rev-vdW-DF2 predicts that TiMoSe4 (C2/m) has a D(E) averaged from about 0.4 eV below to about 0.4 eV above EF of 0.617 states/eV per atom.